the reaction Ru(chd)(CO)3* → Ru(cyclo[CH2CHCHCHCHCH])(CO)3* + H* on Ru(0001) precovered with 7.5 CO per nm² (1.59 nm² cell, chd: 1,3-cyclohexadiene) was studied in RPBE//rev-vdW-DF2 (remark: the barrier may be too high, as the path starts above the reactants' lowest state; it binds differently on the clean surface; the clean surface's cell may differ in width), where its energy of the transition state less that on the clean surface, both relative to the gas equals 2.89 eV.
Within RPBE//rev-vdW-DF2, the reaction MoH2Cp2* → MoHCp2* + H* on Mo(110) precovered with 1.1 (Cp) per nm² (lateral cell area: 1.75 nm²) (remark: the barrier may be far too high, as the path may not begin at the reactant's lowest pose; only an estimate, as no saddle converged; the clean surface's value is doubtful) is found to have an energy of the transition state less that on the clean surface, both relative to the gas of 0.38 eV.
the elementary step C2H2_ad → 2 CH_ad on Rh(111) with a Zn precoverage of 15.9 × 10¹⁴ atoms/cm² (lateral cell area: 1.01 nm²) was studied in RPBE//rev-vdW-DF2 (remark: the saddle has no imaginary mode on a rigid slab; the clean surface's value is doubtful), where its energy of the transition state less that on the clean surface, both relative to the gas equals 3.82 eV.
Within rev-vdW-DF2, the reaction H2* → 2 H* on Ir(111) precovered with 2.9 CH2CHCH2 per nm² (1.03 nm² cell) (remark: this method missed its lab check on clean surfaces' barriers; the saddle is mainly another motion than the bond's breaking; the clean surface's value is doubtful) is found to have an energy of the transition state less that on the clean surface, both relative to the gas of 0.04 eV.
Within rev-vdW-DF2, O transfer to the surface (MoO2Cl2* → MoOCl2* + O*) on the Si-terminated (112) slab of tetragonal MoSi2 with a preadsorbed H layer of 7.3 atoms nm⁻² (lateral cell area: 1.24 nm²) (remark: this method missed its lab check on clean surfaces' barriers; the surface itself rearranges; the layer rearranges into a higher form than its reference, and a lower one may exist; the clean surface was searched harder than the layer) is found to have an energy of the transition state less that on the clean surface, both relative to the gas of 0.34 eV.
the reaction Cu(dmap)2* → Cu(CH3N(CH3)CH2CH(CH2)O)(dmap)* + H* on Al-terminated θ-CuAl2(001) precovered with 3.8 CH3 per nm² (1.83 nm² cell, dmap: 1-dimethylamino-2-propoxide) was studied in RPBE//rev-vdW-DF2 (remark: the surface itself rearranges; the layer rearranges into a higher form than its reference, and a lower one may exist; the search may have missed a lower arrangement of the layer; it binds differently on the clean surface), where its energy of the transition state less that on the clean surface, both relative to the gas equals 0.98 eV.
Within optB88-vdW//rev-vdW-DF2, the transfer of one hydrogen atom from AlH(CH3)2* to the surface, leaving Al(CH3)2*, on NiAl(110) (Al/Ni-terminated, 8.5 preadsorbed CO/nm²) (lateral cell area: 0.94 nm²) (remark: the same calculation in rev-vdW-DF2 missed its lab check on clean surfaces' barriers; it binds differently on the clean surface) is found to have an energy of the transition state less that on the clean surface, both relative to the gas of 0.89 eV.
Within r2SCAN+rVV10//rev-vdW-DF2, the reaction Ti(N(CH3)2)4* → Ti(CH3NCH2)(N(CH3)2)3* + H* on Si-terminated C54-TiSi2(111) precovered with 17.6 Ti per nm² (lateral cell area: 1.82 nm²) (remark: the same calculation in rev-vdW-DF2 missed its lab check on clean surfaces' barriers; the barrier may be too high, as the path starts above the reactants' lowest state; the program warned about an electronic state; the clean surface was searched harder than the layer; it binds differently on the clean surface) is found to have an energy of the transition state less that on the clean surface, both relative to the gas of -2.45 eV.